Simulation summary

At the HSE06+D3 level, Ge3Se2S [Pnma] shows a net moment of 0.0 μB per atom.
At the r²SCANh level, SrV4O9 [P4/n] shows a net moment of 0.0 μB per atom.
At the GGA-PBEsol level, CaLa2Bi2 [P4/mbm] shows a net moment of 0.0 μB per atom.
At the HSE level, RaZrO3 [Pm-3m] shows a net moment of 0.0 μB per atom.
At the r²SCAN level, Co2Sn3 [C2/c] shows a net moment of 0.0 μB per atom.
According to r²SCAN+rVV10, Ag2BiO3 [Pnn2] has a net moment of 0.0 μB per atom.
According to r²SCAN+rVV10, MgCdTe2 [P3m1] has a net moment of 0.0 μB per atom.
According to r²SCAN, Pd4Pt3 [C2/m] has a net moment of 0.0 μB per atom.
According to HSE, Mg2ZnO3 [P-3m1] has a net moment of 0.0 μB per atom.
According to r²SCAN, TaRu2 [Pnma] has a net moment of 0.0 μB per atom.
At the HSE level, defect spinel Zn2Ti3O8 shows a net moment of 0.0 μB per atom.
According to r²SCAN+rVV10, Ag32Sn7RuSe32 [Cm] has a net moment of 0.0 μB per atom.
According to HSE, CaMg28HgCr2O32 [Fmmm] (remark: the magnetic order is undecided) has a net moment of 0.0 μB per atom.
According to r²SCAN, RbPbPS4 [P212121] has a net moment of 0.0 μB per atom.
At the r²SCAN+rVV10 level, LiAlGeS4 [I-4] shows a net moment of 0.0 μB per atom.
At the HSE level, SrCu2SiS4 [P3121] shows a net moment of 0.0 μB per atom.
According to r²SCAN, MnFe5Ge3 [P-31m] (remark: the magnetic order is undecided) has a net moment of 1.3 μB per atom.
At the r²SCAN level, NiPtSi [Pnma] shows a net moment of 0.0 μB per atom.
According to r²SCAN, In4GeS4 [Pa-3] has a net moment of 0.0 μB per atom.
According to r²SCAN, FeCo4Al [P3m1] has a net moment of 1.6 μB per atom.
According to r²SCAN, CaPd4Au3 [Pmma] has a net moment of 0.0 μB per atom.
According to r²SCAN, YGaTeO6 [P-31c] has a net moment of 0.0 μB per atom.
Measurements on Fe3Al (Fm-3m) find a saturation moment per atom of 1.3 μB. At the r²SCAN level, Fe3Al [P63/mmc] shows a net moment of 1.8 μB per atom.
According to r²SCAN, BaAgZn [P63/mmc] has a net moment of 0.0 μB per atom.
According to r²SCAN+U, sarcopside Fe3(PO4)2 [P21/c] (remark: the magnetic order is undecided) has a net moment of 0.3 μB per atom.
According to r²SCAN, Rh31Sn [Pm-3m] has a net moment of 0.0 μB per atom.
At the HSE06+D3 level, chalcopyrite MgSnAs2 shows a net moment of 0.0 μB per atom.
According to r²SCAN+rVV10, Lu2In [P63/mmc] (remark: the magnetic order is undecided) has a net moment of 0.1 μB per atom.
At the GGA-PBEsol level, Sr2NiScPO3 [P4/nmm] shows a net moment of 0.0 μB per atom.
According to r²SCAN+rVV10, CsY3Cu2Te6 [C2/m] has a net moment of 0.0 μB per atom.
According to r²SCAN+rVV10, Zr2GeTe [R3m] has a net moment of 0.0 μB per atom.
At the r²SCAN level, Ba7Sr5Mo4N16 [P21] shows a net moment of 0.0 μB per atom.